First-principles data

the reaction TaI5* → TaI4* + I* on Al-terminated Al3Ta(110) precovered with 5.7 I per nm², 1.4 nm² cell
functional: r2SCAN+rVV10//rev-vdW-DF2
remark: the same calculation in rev-vdW-DF2 missed its lab check on clean surfaces' barriers; the layer rearranges into a higher form than its reference, and a lower one may exist; any barrier to entering the layer is left out; no saddle was found on the path
E$_{max}$ of the proposed path vs. gas-phase reactant: -0.14 eV

AlClI$_2$* dissociating to AlClI* + I* on Al/Cu-terminated η2-CuAl(001) (b < c < a)
functional: harmonic transition-state theory on RPBE//rev-vdW-DF2
base-10 logarithm of the forward reaction rate constant in s⁻¹ at 200 °C: 9.2
base-10 logarithm of the forward reaction rate constant in s⁻¹ at 300 °C: 9.8
base-10 logarithm of the forward reaction rate constant in s⁻¹ at 400 °C: 10.3
log10 of the reverse reaction rate per site in s⁻¹ at unit coverages and 300 °C: 10.6
log10 of the reaction probability per incident gas molecule at 300 °C: 0.0

CuCl(110), reaction Cu* + Cl* + DME(g) → Cu vacancy + CuCl(DME)(g) (DME = 1,2-dimethoxyethane) at a top Cu atom (originally bonded to 3 Cl), periodic surface cell, 1.60 nm² in area
functional: RPBE//r2SCAN+rVV10
remark: not checked against measurements; the whole slab distorted, so it may not be the real surface
ΔE$_{rxn}$ per atom removed (overall reaction): 0.60 eV

pristine C54 TiSi$_2$(001), C atom (bonded to F, and to 2 Si and 2 Ti of the surface) of intact adsorbed CF, surface coverage 0.64 nm⁻²
functional: RPBE ΔSCF on r2SCAN+rVV10 geometries
remark: not checked against measurements; the thin slab distorts; the surface is metastable, as it has a lower form; at best metastable, as a reacted form is lower
E$_B$(C 1s) + Φ(adsorbate-free surface) − E$_B$(C 1s of C bonded to 4 H in gas-phase CH$_4$): -2.44 eV